formula; case; method; result
the transition state of the gas-phase protolysis Ta((CH3)3CN)(N(CH3)2)3 + H2O2 → Ta((CH3)3CN)(N(CH3)2)2(OOH) + HN(CH3)2; singlet path; ωB97X-D3(BJ); "d(H–N) of the forming bond 1.24 angstrom; Mayer bond order of the forming H-N bond 0.51"
transition state of the gas-phase protolysis SiH(N(CH3)2)3 + CH3OH → SiH(N(CH3)2)2(OCH3) + HN(CH3)2; singlet-state reaction; ωB97X-D3(BJ); "d(H–N) of the forming bond 1.24 angstrom; Mayer bond order of the forming H-N bond 0.49"
intermediate of the gas-phase protolysis SiH(N(CH3)2)3 + HI → SiHI(N(CH3)2)2 + HN(CH3)2; spin singlet, having only the reactant's Si-N and the product's H-N among the reacting bonds; ωB97X-D3(BJ); "distance between the H and N atoms that become bonded in the reaction 1.08 angstrom; Mayer bond order of the H–N bond formed in the reaction 0.71"